Computed values

Task: estimate the DFT-PBEsol result for Re₂SSeTe₂ in P3m1.
Answer: N(E) within ~0.2 eV of EF 0.931 states/eV per atom

Experiment gives unstrained CdO (cubic, Fm-3m) a density of 8150 kg/m³ (298 K).
Q: What does DFT-PBE give for monteponite (cadmium oxide) (-0.8% uniaxial strain parallel to [110])?
A: The volumetric mass density is 7.816 g cm⁻³, the average nearest-neighbor distance is 2.385 Å, the shortest O–neighbor distance in the first coordination shell is 2.385 Å, the longest O bond length in the first coordination shell is 2.399 Å and the mean ε_trans is 0.276 %.

Q: What does DFT (r2SCAN) give for cubic tetranickel nitride ((110)-plane biaxial strain: +1%, cell clamped out of plane)?
A: The N(E) within ~0.2 eV of EF is 1.386 states/eV per atom, the spin polarization ratio near the Fermi energy is -71.69 % and the maximum spin magnetic moment on a single atom is 0.818 μ_B.

Q: What does DFT-PBEsol give for a 2D form of cadmium iodide (both in-plane lattice constants changed by -3%)?
A: The E(ε) − E(0) is 12.17 meV atom⁻¹ and the average in-plane stress (tensile positive) is -1.260 N/m.